First-principles data

| formula | symmetry | system | experiment | functional | remark | result |
|---|---|---|---|---|---|---|
| Ni2Cu7 | P-31m | neutral nickel vacancy defect, simulation box of 27 atoms | - | r2SCAN | - | mean outward NN displacement Δr around the defect -0.014 Å; max. displacement of host atoms 0.042 Å |
| Sr2IrO4 | I4/mmm | - | a = 3.89, c = 12.92 Å (K2MgF4 type) | r2SCAN | - | cell parameter a 3.913 Å; unit cell dimension c 12.66 Å; crystallographic density Dx 7.392 g/cm³; mean NN distance 2.119 Å; average distance d_avg from Ir to the 6 nearest atoms 1.990 Å |
| Pb7S3Se4 | C2/m | neutral sulfur vacancy defect (site 2 of 2), 42-atom simulation cell, with respect to the elemental phases | - | LDA | doubtful: it includes the strain energy of another functional's geometry | defect formation enthalpy ΔHf 2.6 eV |
| TeSe2 | - | tantalum at the tellurium position in a sheet, on 1 of 16 sublattice sites | - | SCAN+rVV10 | doubtful | vacuum work function 4.9 eV |
| MgRhCuSn | F-43m | (110) surface, thickness t = 6.7 Å | - | vdW-DF-cx | - | vacuum work function 4.1 eV |
| SrTaIr2Al | I-4m2 | zinc at the aluminum position, on 1 of 5 sublattice sites | - | LDA | doubtful: it includes the strain energy of another functional's geometry | energy of substitution 1.1 eV |
| WMoS3Se | Cm | sheet, 1 ML | - | r2SCAN+D3(BJ) | - | cleaving energy 0.4 J m-2 |
| MgSn4ZnO6 | Cm | - | - | LDA | - | directional harmonic mean hole mass ⟨1/mh*⟩⁻¹ 0.634 mₑ |
| PtNi2Cu5 | Pbam | zinc at the platinum position, on 1 of 4 sublattice sites | - | HSE06 | - | electronic DOS in a window of about ±0.4 eV centered on the Fermi energy 0.348 states/eV per atom |
| sulvanite-type copper vanadium telluride | P-43m | tungsten at the vanadium position, on 1 of 4 sublattice sites | - | WC | - | M_tot per cell 1 Bohr magnetons; largest single-site spin moment (m_max) 0.423 Bohr magnetons |
| Mg2Ru2Sn | P4/mbm | - | - | MACE-MPA-0 (machine-learned potential) | - | minimum optical phonon frequency ω_min at the Γ point (imaginary modes negative) 69.79 cm^-1 |
| PbSnSe2 | R3m | sheet, 1 ML | - | HSE06 | - | calculated energy band gap 1.2 eV |
| Cs3Cl2Br | P-3m1 | sulfur at the bromine position, on 1 of 4 sublattice sites | - | PBEsol | - | M_tot per cell 1 Bohr magnetons; largest single-site spin moment (m_max) 0.873 Bohr magnetons |
| HfZr3S4Se4 | P3 | antimony at the sulfur position (next to 1 Hf and 2 Zr), on 1 of 12 sublattice sites | - | LDA | doubtful | M_tot per cell 0.027 Bohr magnetons; largest single-site spin moment (m_max) 0.004 Bohr magnetons |
| LaYBi | P4/nmm | (100) surface, thickness t = 4.6 Å | - | PET-MAD-S 1.6 (machine-learned potential) | - | γ_surf 0.9 J m-2 |
| NiCo2Te4 | I41/amd | - | - | r2SCAN | - | electronic DOS in a window of about ±0.4 eV centered on the Fermi energy 0.419 states/eV per atom |